Task: estimate the r2SCAN+D4 result for a neutral As vacancy in CaCu6As2 (P4/mmm) (36-atom cell, from the pure elements) (remark: doubtful: it includes the strain energy of another functional's geometry).
Answer: energy of formation 1.5 eV

Task: estimate the r2SCAN+rVV10 result for a Fe dopant on a Sn site (Fe<sub>Sn</sub>) (3-fold site) in tritin tetroxide (P2<sub>1</sub>/c, #14) (substituted fraction x = 1/12).
Answer: ΔE<sub>sub</sub> 1.5 eV

Q: What does hybrid DFT (HSE06) give for Sc<sub>10</sub>Ga<sub>3</sub>As<sub>3</sub> (P-62m, #189)?
A: The elastic stiffness constant C<sub>44</sub> is 66.11 GPa and the Voigt-Reuss-Hill Poisson ratio ν<sub>VRH</sub> is 0.184.

Task: estimate the hybrid DFT (HSE06) result for Ba<sub>2</sub>CdSb<sub>2</sub> (Ibam, #72).
Answer: computed max. energy gap near E<sub>F</sub> 0.763 eV and computed HOMO-LUMO energy gap ΔE<sub>HL</sub> 0.763 eV